formula, system, method, remark, "E_a,app (from the gas-phase reactant) [eV]"
surface reaction Al(CH3)3(a) → Al(CH3)2(a) + CH3(a) on Al-terminated Al3Ta(110) with Cl preadsorbed at 8.6 atoms nm⁻², supercell area of 1.4 nm², rev-vdW-DF2, "this method missed its lab check on clean surfaces' barriers; the layer has a lower arrangement that the search missed; the surface itself rearranges; counts from the reactant's rearranged layer; the top may be too high, as its layer is in a higher form than the reactant's; may include a further rebuilding of the surface; any barrier to entering the layer is left out; only an estimate, as no saddle converged", 0.29
surface reaction SiHCl3_ad → SiCl3_ad + H_ad on Si-terminated NbSi2(10-12) in the presence of 9.1 coadsorbed Cl per nm², supercell area of 1.53 nm², optB88-vdW//rev-vdW-DF2, "the same calculation in rev-vdW-DF2 missed its lab check on clean surfaces' barriers; the layer has a lower arrangement that the search missed; the surface itself rearranges; counts from the reactant's rearranged layer; the top may be too high, as its layer is in a higher form than the reactant's; the search may have missed a lower arrangement of the layer; may include a further rebuilding of the surface", 1.42
reaction Ir(cod)(Cp)* → Ir(Cp)* + cod* on Ir(211) precovered with 7.7 O per nm², "1.82 nm² cell, cod: 1,5-cyclooctadiene", optB88-vdW//rev-vdW-DF2, the same calculation in rev-vdW-DF2 missed its lab check on clean surfaces' barriers; any barrier to entering the layer is left out, -0.64
elementary step CuCl* → Cu* + Cl* on the Al-terminated θ-CuAl2(001) surface pre-covered with 5.5 Cu per nm², supercell area of 1.46 nm², r²SCAN+rVV10//rev-vdW-DF2, "the same calculation in rev-vdW-DF2 missed its lab check on clean surfaces' barriers; the layer has a lower arrangement that the search missed; the surface itself rearranges; the layer rearranges into a lower form than its reference; a lower path, on which other bonds change too, may exist", -3.79